Calculated properties

crystal, case, theory, remark, result
non-crystalline InGaZnO4 formed by cooling at 270 kelvin per picosecond, "Zn atom (bonded to 4 O; 3.17 Å from the defect) at an O vacancy (charge 0; the missing O was bonded to 2 In and 2 Zn; nearest metals Zn at 1.7 Å, In at 1.9 Å, In at 2.1 Å, Zn at 2.6 Å and Zn at 3.2 Å)", HSE06 on r2SCAN geometries, such values missed their lab check; a learned potential made the glass, ⁶⁷Zn quadrupole coupling constant (C_Q) 32.8 MHz
a-InGaZnO (In:Ga:Zn = 1:1:2), "Zn atom (bonded to 4 O at 1.92 to 2.06 Å), defect-free quenched configuration #3", LAK on r2SCAN geometries, such values missed their lab check; a learned potential made the glass, ⁶⁷Zn quadrupole coupling constant (C_Q) 30.1 MHz
amorphous indium zinc oxide with an atomic In:Zn ratio of 1:1, "Zn atom (neighbours O at 1.96, 1.98 and 2.15 Å; H at 1.61 Å; nearest metal Zn at 2.89 Å; 1.61 Å from the defect) at an O vacancy holding two H (charge 0; as two H on metals; the missing O was bonded to 2 In and 1 Zn; nearest metals Zn at 1.9 Å, In at 2.0 Å, In at 2.1 Å, In at 3.1 Å and In at 3.4 Å)", HSE06 on r2SCAN geometries, such values missed their lab check; a learned potential made the glass; includes a lasting rearrangement of the glass, ⁶⁷Zn quadrupole coupling constant (C_Q) 33.6 MHz; electric field gradient asymmetry parameter 0.23
amorphous In-Zn oxide (In:Zn = 1:3), "Zn atom (neighbours O at 1.97, 2.02 and 2.07 Å; H at 1.61 Å; nearest metal Zn at 2.90 Å; 1.61 Å from the defect) at interstitial H (charge -1; as H on metal; nearest metals Zn at 1.6 Å, Zn at 1.9 Å, In at 2.9 Å, Zn at 3.0 Å and Zn at 3.0 Å)", HSE06 on r2SCAN geometries, such values missed their lab check; a learned potential made the glass; usually not the lowest form at this charge, ⁶⁷Zn quadrupole coupling constant (C_Q) -16.0 MHz; electric field gradient asymmetry parameter 0.41
a-InGaZnO (In:Ga:Zn = 2:1:1), "Zn atom (bonded to 4 O at 1.96 to 2.06 Å), defect-free quenched configuration #5", r2SCAN with semicore states, such values missed their lab check; a learned potential made the glass, ⁶⁷Zn quadrupole coupling constant (C_Q) -12.8 MHz
amorphous In-Zn oxide (In:Zn = 1:2), "Zn atom (bonded to 4 O; to 5 O without the defect; 2.41 Å from the defect) at an O vacancy (charge +2; the missing O was bonded to 3 In and 2 Zn; nearest metals Zn at 2.2 Å, In at 2.4 Å, In at 2.4 Å, Zn at 2.4 Å and In at 2.6 Å)", r²SCAN, such values missed their lab check; a learned potential made the glass, ⁶⁷Zn quadrupole coupling constant (C_Q) 20.0 MHz; electric field gradient asymmetry parameter 0.69
a-InGaZnO (In:Ga:Zn = 1:2:1), "Zn atom (bonded to 5 O; to 4 O without the defect; 3.90 Å from the defect) at an O vacancy holding one H (charge -1; as H on metal; the missing O was bonded to 1 In, 2 Ga and 1 Zn; nearest metals Zn at 1.8 Å, In at 2.2 Å, Ga at 2.4 Å, Ga at 3.1 Å and Zn at 3.4 Å)", HSE06 on r2SCAN geometries, "such values missed their lab check; a learned potential made the glass; it may ionize in a larger cell; metals trap two of the electrons, and in HSE06 such forms are almost never as stable as charge +1", ⁶⁷Zn quadrupole coupling constant (C_Q) 21.7 MHz
amorphous In-Ga-Zn oxide (In:Ga:Zn = 2:1:2), "Zn atom (bonded to 5 O at 1.90 to 2.29 Å), defect-free, quenched sample 4", r²SCAN, such values missed their lab check; a learned potential made the glass, ⁶⁷Zn quadrupole coupling constant (C_Q) 15.0 MHz; electric field gradient asymmetry parameter 0.84
a-InGaZnO (In:Ga:Zn = 3:1:2), "Zn atom (bonded to 5 O; to 4 O without the defect; 2.40 Å from the defect) at interstitial H (charge +1; as a hydroxyl; nearest metals Zn at 2.4 Å, In at 2.5 Å, In at 2.7 Å, Ga at 3.0 Å and In at 3.0 Å)", r²SCAN, "such values missed their lab check; a learned potential made the glass; the sign means little, as η is near 1", ⁶⁷Zn quadrupole coupling constant (C_Q) -15.6 MHz; electric field gradient asymmetry parameter 0.94
a-InGaZnO (In:Ga:Zn = 1:1:4), "Zn atom (bonded to 5 O at 1.98 to 2.25 Å), defect-free quenched configuration #1", r²SCAN, such values missed their lab check; a learned potential made the glass, ⁶⁷Zn quadrupole coupling constant (C_Q) -13.1 MHz; electric field gradient asymmetry parameter 0.49
a-InGaZnO (In:Ga:Zn = 1:3:6), "Zn atom (bonded to 4 O; 2.79 Å from the defect) at interstitial H (charge -1; as a hydroxyl; nearest metals Zn at 2.5 Å, Zn at 2.5 Å, Zn at 2.6 Å, Zn at 2.8 Å and Zn at 3.0 Å)", LAK on r2SCAN geometries, "such values missed their lab check; a learned potential made the glass; it may ionize in a larger cell; metals trap two of the electrons, and in HSE06 such forms are almost never as stable as charge +1", ⁶⁷Zn quadrupole coupling constant (C_Q) 34.3 MHz